HSE06 on r2SCAN geometries gives a Zn atom (with a share of the trapped electrons; neighbours O at 1.95 Å; H at 1.67 Å; nearest metal In at 2.56 Å; 1.22 Å from the defect) at an O vacancy holding one H (charge -1; as H on metal; the missing O was bonded to 1 In and 2 Zn; nearest metals Zn at 1.2 Å, In at 1.9 Å, Zn at 2.1 Å, Ga at 3.1 Å and Zn at 3.7 Å) in a-InGaZnO$_{4}$ at a low density of 5.53 g/cm³ (remark: such values missed their lab check; a learned potential made the glass; metals trap two of the electrons, and in HSE06 such forms are almost never as stable as charge +1; includes a lasting rearrangement of the glass) a ⁶⁷Zn quadrupolar coupling constant C_Q of 41.9 MHz and a quadrupolar asymmetry parameter η$_{Q}$ of 0.10. HSE06 on r2SCAN geometries gives a Zn atom (bonded to 4 O; 3.88 Å from the defect) at an O vacancy holding one H (charge +1; as H on metal; the missing O was bonded to 1 In and 3 Zn; nearest metals Zn at 1.9 Å, Zn at 1.9 Å, Zn at 1.9 Å, In at 2.4 Å and Zn at 3.4 Å) in amorphous indium gallium zinc oxide with an atomic ratio of In:Ga:Zn = 1:1:4 (remark: such values missed their lab check; a learned potential made the glass) a ⁶⁷Zn quadrupolar coupling constant C_Q of 18.7 MHz. HSE06 on r2SCAN geometries predicts that a Zn atom (bonded to 5 O; to 4 O without the defect; 2.55 Å from the defect) at interstitial H (charge +1; as a hydroxyl; nearest metals Zn at 2.5 Å, Zn at 2.5 Å, Zn at 2.7 Å, Zn at 2.9 Å and Zn at 3.2 Å) in amorphous gallium zinc oxide with an atomic Ga:Zn ratio of 1:2 (remark: such values missed their lab check; a learned potential made the glass; includes a lasting rearrangement of the glass) has a ⁶⁷Zn quadrupolar coupling constant C_Q of -19.3 MHz. HSE06 on r2SCAN geometries gives a Zn atom (bonded to 4 O at 1.87 to 2.05 Å) in amorphous In-Zn oxide (In:Zn = 1:3) (defect-free, quenched sample 3) (remark: such values missed their lab check; a learned potential made the glass) a ⁶⁷Zn quadrupolar coupling constant C_Q of -28.6 MHz. r2SCAN meta-GGA predicts that a Zn atom (bonded to 4 O; 2.39 Å from the defect) at interstitial H (charge +1; as a hydroxyl; nearest metals Zn at 2.4 Å, Zn at 2.4 Å, In at 2.5 Å, Zn at 2.8 Å and In at 2.9 Å) in amorphous indium gallium zinc oxide with an atomic ratio of In:Ga:Zn = 5:1:6 (remark: such values missed their lab check; a learned potential made the glass) has a ⁶⁷Zn quadrupolar coupling constant C_Q of 13.8 MHz and a quadrupolar asymmetry parameter η$_{Q}$ of 0.54.